First-principles data

amorphous InGaZnO4 of low density (5.24 g/cm³), In atom (bonded to 5 O; to 6 O without the defect; 2.55 Å from the defect) at an O vacancy holding one H (charge -1; as H on metal; the missing O was bonded to 2 In, 1 Ga and 1 Zn; nearest metals Zn at 1.8 Å, Ga at 1.9 Å, In at 2.0 Å, In at 2.6 Å and In at 3.8 Å) by LAK on r2SCAN geometries (remark: such values missed their lab check, which had only other elements; a learned potential made the glass; it may ionize in a larger cell; metals trap two of the electrons, and in HSE06 such forms are almost never as stable as charge +1) -> quadrupole coupling C_Q of ¹¹⁵In -239 MHz
amorphous In-Ga-Zn oxide (In:Ga:Zn = 3:1:2), In atom (bonded to 5 O; 3.85 Å from the defect) at interstitial H (charge -1; as H on metal; nearest metals In at 1.8 Å, In at 2.1 Å, Zn at 2.6 Å, Ga at 3.1 Å and In at 3.2 Å) by DFT-r2SCAN (remark: such values missed their lab check, which had only other elements; a learned potential made the glass; usually not the lowest form at this charge) -> quadrupole coupling C_Q of ¹¹⁵In -338 MHz, field-gradient asymmetry η 0.70
amorphous mixed oxide of indium, gallium and zinc in the atomic proportions 2:1:1, In atom (with a share of the trapped electrons; neighbours O at 2.12, 2.25, 2.26 and 2.30 Å; nearest metal Zn at 2.90 Å; 2.6 Å from the defect) at interstitial H (charge -1; as a hydroxyl; nearest metals In at 2.6 Å, Zn at 2.6 Å, In at 2.6 Å, In at 2.6 Å and Zn at 2.7 Å) by HSE06 on r2SCAN geometries (remark: such values missed their lab check, which had only other elements; a learned potential made the glass; it may ionize in a larger cell; metals trap two of the electrons, and in HSE06 such forms are almost never as stable as charge +1) -> quadrupole coupling C_Q of ¹¹⁵In -162 MHz, field-gradient asymmetry η 0.82
amorphous mixed oxide of indium, gallium and zinc in the atomic proportions 4:1:1, In atom (bonded to 5 O; to 6 O without the defect; 2.61 Å from the defect) at interstitial H (charge +1; as a hydroxyl; nearest metals Zn at 2.3 Å, In at 2.6 Å, Ga at 2.7 Å, In at 2.7 Å and In at 2.9 Å) by DFT-r2SCAN (remark: such values missed their lab check, which had only other elements; a learned potential made the glass; includes a lasting rearrangement of the glass) -> quadrupole coupling C_Q of ¹¹⁵In 201 MHz, field-gradient asymmetry η 0.31
amorphous mixed oxide of indium, gallium and zinc in the atomic proportions 4:2:3, In atom (bonded to 5 O and 1 H; to 5 O without the defect; 2.14 Å from the defect) at interstitial H (charge -1; as H on metal; nearest metals In at 1.8 Å, In at 2.1 Å, Zn at 2.5 Å, Ga at 2.5 Å and Zn at 3.2 Å) by LAK on r2SCAN geometries (remark: such values missed their lab check, which had only other elements; a learned potential made the glass; usually not the lowest form at this charge; the sign means little, as η is near 1) -> quadrupole coupling C_Q of ¹¹⁵In -260 MHz
amorphous In-Ga-Zn oxide (In:Ga:Zn = 3:1:1), In atom (bonded to 5 O; to 6 O without the defect; 3.11 Å from the defect) at an O vacancy holding one H (charge +1; as H on metal; the missing O was bonded to 2 In and 2 Zn; nearest metals Zn at 1.8 Å, In at 2.2 Å, Zn at 2.6 Å, In at 3.1 Å and Ga at 3.1 Å) by HSE06 on r2SCAN geometries (remark: such values missed their lab check, which had only other elements; a learned potential made the glass) -> quadrupole coupling C_Q of ¹¹⁵In 270 MHz
amorphous mixed oxide of indium, gallium and zinc in the atomic proportions 2:2:1, In atom (bonded to 6 O at 2.07 to 2.34 Å), defect-free, quenched sample 1 by DFT-r2SCAN (remark: such values missed their lab check, which had only other elements; a learned potential made the glass; the sign means little, as η is near 1) -> quadrupole coupling C_Q of ¹¹⁵In -161 MHz, field-gradient asymmetry η 0.92
amorphous In-Ga-Zn oxide (In:Ga:Zn = 10:1:1), In atom (bonded to 5 O; to 6 O without the defect; 2.90 Å from the defect) at interstitial H (charge -1; as H on metal; nearest metals In at 1.8 Å, In at 2.1 Å, In at 2.9 Å, In at 2.9 Å and In at 3.2 Å) by DFT-r2SCAN (remark: such values missed their lab check, which had only other elements; a learned potential made the glass; usually not the lowest form at this charge) -> quadrupole coupling C_Q of ¹¹⁵In -297 MHz, field-gradient asymmetry η 0.78